Computed values

compound; space group; case; theory; result
TeSe2; C2, monoclinic; -3% uniaxial strain along [010], other dimensions held; HSE06+D3; min. optical phonon freq. at Γ (imag. as negative) 101.3 cm-1
Sn6S5Se; C2/m, monoclinic; -; HSE06 hybrid DFT; min. optical phonon freq. at Γ (imag. as negative) -86.65 cm-1
VFe4AlSi2; R-3m, rhombohedral; -2.25% biaxial strain in the (10-10) plane, other dimensions held; HSE06 hybrid DFT; min. optical phonon freq. at Γ (imag. as negative) 238.3 cm-1
La6Al2O; Fm-3m, cubic; -0.75% uniaxial strain along [110]; DFT (PBEsol); min. optical phonon freq. at Γ (imag. as negative) 17.19 cm-1
PbO; Pnma, orthorhombic; -; rVV10; min. optical phonon freq. at Γ (imag. as negative) 16.00 cm-1
Na3Sr3AsSb2; P-62m, hexagonal; at 1.5 GPa; r2SCAN meta-GGA; "min. optical phonon freq. at Γ (imag. as negative) 89.66 cm-1; mean electronic dielectric constant ε∞ 7.674; n_avg (long-wavelength limit, mean over directions) 2.770"
Rb2AgRhF6; Fm-3m, cubic; on the lattice of Cs2AgRhF6; r2SCAN meta-GGA; "min. optical phonon freq. at Γ (imag. as negative) 31.66 cm-1; mean electronic dielectric constant ε∞ 2.916; n_avg (long-wavelength limit, mean over directions) 1.708; Δn (ne − no) 0.000"
CaMgZnAl; F-43m, cubic; at 4.5 GPa; r2SCAN meta-GGA; min. optical phonon freq. at Γ (imag. as negative) 133.0 cm-1
Zr3Pt4P4; I-42m; -; DFT (PBEsol); min. optical phonon freq. at Γ (imag. as negative) 55.55 cm-1
CsTiO6I; P312; -; MACE-MPA-0+D3(BJ) (machine-learned potential); min. optical phonon freq. at Γ (imag. as negative) 42.67 cm-1
Pb3ZnSe4; P4/mmm, tetragonal; -; GFN1-xTB (tight binding); min. optical phonon freq. at Γ (imag. as negative) 30.10 cm-1
RbCrS2; R3m, rhombohedral; -1% biaxial strain in the (10-10) plane; PBEsol0; min. optical phonon freq. at Γ (imag. as negative) 92.42 cm-1
NaTbO2; I4_1/amd, tetragonal; +1% biaxial strain in the (001) plane, other dimensions held; DFT (PBEsol); min. optical phonon freq. at Γ (imag. as negative) 81.51 cm-1
NaCa2AlS4; I-42m, tetragonal; -; r2SCAN meta-GGA; "min. optical phonon freq. at Γ (imag. as negative) 91.38 cm-1; mean electronic dielectric constant ε∞ 3.720; n_avg (long-wavelength limit, mean over directions) 1.929; Δn (ne − no) -0.023"
Sc2O3; P6_3/mmc, hexagonal; on the lattice of In2O3; DFT-LDA; min. optical phonon freq. at Γ (imag. as negative) 42.11 cm-1
cubic perovskite BaSiO3; Pm-3m, cubic; -; optPBE-vdW; min. optical phonon freq. at Γ (imag. as negative) -152.3 cm-1
PrIrPt; Imma, orthorhombic; -; DFT (PBEsol); min. optical phonon freq. at Γ (imag. as negative) 52.81 cm-1
Ni7Al; I4/mmm, tetragonal; -1.5% biaxial strain in the (100) plane; r2SCAN meta-GGA; min. optical phonon freq. at Γ (imag. as negative) 153.8 cm-1
Cd2HgSeTe2; C2, monoclinic; -; PET-OMAD-S (machine-learned potential); "min. optical phonon freq. at Γ (imag. as negative) 24.78 cm-1; average κL at 300 K 0.485 W/m-K; Tr(κL)/3 at 300 K with zero isotopic mass variance 0.486 W/m-K"
GeSi4; I-4m2, tetragonal; at 1 GPa; Tersoff (force field); min. optical phonon freq. at Γ (imag. as negative) 101.9 cm-1
InGa2AlSb4; P-42m, tetragonal; +2% biaxial strain in the (001) plane, other dimensions held; r2SCAN meta-GGA; min. optical phonon freq. at Γ (imag. as negative) 51.74 cm-1
white tin (Sn); -; -; optB86b-vdW; min. optical phonon freq. at Γ (imag. as negative) 43.09 cm-1
fluorite-type PtAl2; -; -3.6% uniaxial strain along [001], other dimensions held; DFT (PBEsol); min. optical phonon freq. at Γ (imag. as negative) 254.8 cm-1
CsRbAu2O4; Amm2, orthorhombic; at 3 GPa; AM05; min. optical phonon freq. at Γ (imag. as negative) 50.48 cm-1
CsAuS2; P4/mbm, tetragonal; -; r2SCAN meta-GGA; "min. optical phonon freq. at Γ (imag. as negative) 24.89 cm-1; average κL at 300 K 4.540 W/m-K; phonon thermal conductivity κph in the plane normal to c at 300 K 1.077 W/m-K; lattice contribution to the c-axis thermal conductivity at 300 K 11.47 W/m-K; Tr(κL)/3 at 300 K with zero isotopic mass variance 4.565 W/m-K"
CuAl2-type Ta2Ni; I4/mcm; -2% biaxial strain in the (100) plane; r2SCAN meta-GGA; min. optical phonon freq. at Γ (imag. as negative) 84.17 cm-1
CaMgAsCl; R-3m, rhombohedral; at 1.5 GPa; rVV10; min. optical phonon freq. at Γ (imag. as negative) 80.34 cm-1
Pb5Se4Te; R-3m; at 2 GPa; r2SCAN meta-GGA; min. optical phonon freq. at Γ (imag. as negative) 32.57 cm-1
SnBi2Se2Te2; R3m, rhombohedral; +1.6% biaxial strain in the (0001) plane, other dimensions held; rVV10; min. optical phonon freq. at Γ (imag. as negative) 26.75 cm-1
TlScF6; R-3, rhombohedral; -; DFT (PBEsol); min. optical phonon freq. at Γ (imag. as negative) 77.47 cm-1
Ti2MoCu; P4/mmm, tetragonal; -; DFT (PBEsol); "min. optical phonon freq. at Γ (imag. as negative) 137.5 cm-1; phonon-limited in-plane resistivity ρab at 300 K 29.00 μΩ-cm; c-axis resistivity due to electron-phonon scattering at 300 K 27.41 μΩ-cm; electron-phonon coupling constant λ 0.583; average distance an electron travels between collisions at 300 K 3.367 nm"
InGaBi2S2; Cm, monoclinic; +2.25% shear strain between [001] and [010]; SevenNet-0+D3(BJ) (machine-learned potential); min. optical phonon freq. at Γ (imag. as negative) 22.47 cm-1